DFT results

Q: What does r2SCAN+rVV10 give for Ru lattice-matched in-plane to an Pd(111) substrate (remark: this method missed its lab check on wetting; the slab's magnetism may be an artefact)?
A: The energy cost per film atom of growing monolayer 1 from strain-free bulk metal (negative when wetting is favoured) is 0.95 eV, the change in surface energy on adding the first monolayer, relative to the bulk metal is 2.31 J m⁻², the binding energy per atom of the first monolayer relative to free atoms (positive = bound) is 5.72 eV and the E_buried − E_overlayer per film atom, for the first monolayer under the top substrate layer is -0.52 eV.

Q: What does ωB97M-V/SMD//B3LYP-D4 give for the first transition state in the aqueous cleavage of the Si-O bond of Si(C3H7)(OH)2-OSiH3 (a cluster model of a low-k film or a silane's monolayer) by HF with H3O⁺ (3 further explicit waters, etchant at 1 mol/L, its parts already together, associative path; at this point: Si-F forms and 3 H transfers)?
A: The Wiberg bond index of the Si–O bond to the leaving group is 0.76, the q_IAO(central Si) is 1.81 e, the net atomic charge of the leaving O from IAO population analysis is -1.00 e and the Wiberg bond index (WBI) for the incipient Si–F bond is 0.17.

Task: estimate the LAK on r2SCAN geometries result for an O atom (neighbours Zn at 1.95 Å (which has 4 O), In at 2.08 Å (5 O), In at 2.08 Å (5 O); 3.44 Å from the defect) at an O vacancy holding one H (charge 0; as H on metal; the missing O was bonded to 3 In and 1 Ga; nearest metals In at 1.9 Å, Zn at 2.1 Å, In at 2.3 Å, Ga at 3.0 Å and Ga at 3.5 Å) in amorphous InGaZnO4 of low density (5.53 g/cm³) (remark: a learned potential made the glass; this form is never the stable one in HSE06).
Answer: integrated s spin density within the atom's PAW sphere 0.006 electrons and spin-up minus spin-down p occupancy of the atom's PAW sphere 0.055 electrons

Q: What does r2SCAN give for Ag3Pt (Pm-3m, No. 221) (r2SCAN structure)?
A: The product of bulk resistivity and electron mean free path, ρ₀λ, for constant mean free path is 10.5 ×10⁻¹⁶ Ω m².

Q: What does ωB97M-V//r2SCAN+rVV10 give for TiI4 adsorbed on amorphous SiO2 with 4.1 OH per nm² (1.45 nm² cell) (remark: not checked against measurements; one patch of a glass that a learned potential made; the slab has a lower form)?
A: The molecular adsorption energy (negative if bound) is -0.90 eV.

Task: estimate the r2SCAN+rVV10 result for layered hexagonal (held flat) Zn0.67Mg0.33O with Be on 8.33% of the cation sites (stress-free, one quasi-random Zn28Mg16Be4O48 cell).
Answer: average AIM (Bader) charge of Zn 1.30 e, average AIM (Bader) charge of Mg 1.74 e, average AIM (Bader) charge of Be 1.77 e and average AIM (Bader) charge of O -1.49 e

Task: estimate the r2SCAN + Boltzmann transport with electron-phonon scattering result for NiAs-type platinum monobismuthide (remark: this method missed its lab check on Hall coefficients for a constant mean free path).
Answer: normal Hall coefficient at 295 K (low field along a, negative for n-type conduction) -1.08 ×10⁻¹⁰ m³/C, low-field ordinary Hall coefficient RH at 295 K for B ∥ c -1.02 ×10⁻¹⁰ m³/C, ordinary Hall coefficient R0 in the weak-field limit at 295 K, averaged over directions (negative for electron-like carriers) -1.06 ×10⁻¹⁰ m³/C and lattice-scattering-limited Hall mobility at 295 K based on averages over directions 9.3 cm²/Vs

Task: estimate the PBEsol + harmonic transition-state theory on rescaled r2SCAN geometries and vibrations result for N_i diffusion in RuAl (ruthenium monoaluminide) (Pm-3m, No. 221) (under 1 bar each of NH3 and H2, as if the solution stayed dilute and no compound formed) (remark: not checked against measurements).
Answer: log10 permeability in atoms/(m·s) at 100 °C -18.4, log10 permeability in atoms/(m·s) at 400 °C 0.5 and log10 permeability in atoms/(m·s) at 800 °C 9.4

Task: estimate the HSE06 result for a-InGaZnO (In:Ga:Zn = 2:3:1) with one O atom replaced by F (at an O site originally bonded to Ga at 1.86 Å, Zn at 2.05 Å, In at 2.10 Å, In at 2.30 Å) (remark: a learned potential made the glass; not checked against measurements; one site in one model).
Answer: ΔE for filling V_O with ½F2 (q = 0 → +1, EF = E_CBM, negative if favorable) -3.94 eV and ΔE for filling V_O with ½F2 (q = +2 → +1, EF = E_CBM, negative if favorable) -3.27 eV

Task: estimate the r2SCAN ΔSCF on r2SCAN+rVV10 geometries result for a Cl atom (in Cl2Si; bonded to Si; one of 2 alike) of reacted SiHCl3 (split into Cl2Si (on Co and Si), H (on Si) and Cl (on Co and Si)) on Si-terminated bare CoSi2(111) surface (outermost trilayer Si-Co-Si) (coverage 0.91 per nm²) (remark: its lab check passed, but had no case like this; other products may be lower).
Answer: BE(Cl 2p3/2) relative to the Fermi edge with single-line experimental calibration 199.15 eV

Q: What does harmonic transition-state theory on r2SCAN+rVV10//rev-vdW-DF2 give for the step in which adsorbed CH2C(O)CHNCH and adsorbed O react to give adsorbed CH2C(O)CHNC and adsorbed OH on Cu(111) (remark: the same calculation in rev-vdW-DF2 missed its lab check on barriers)?
A: The log10 of the forward rate coefficient in s⁻¹ per surface site at 200 °C, for unit coverages of the reactants is 9.8, the log10 of the forward rate coefficient in s⁻¹ per surface site at 300 °C, for unit coverages of the reactants is 10.4, the log10 of the forward rate coefficient in s⁻¹ per surface site at 400 °C, for unit coverages of the reactants is 10.8 and the log10 kb (s⁻¹ per site, unit coverages) at 300 °C is 4.8.

Task: estimate the PBE0-D3(BJ)//ωB97X-D3(BJ) result for SiH(CH3)3 + SiH2 → CH3SiH2SiH(CH3)CH3 (insertion, gas phase).
Answer: ΔHr(T = 298 K) -238.0 kJ/mol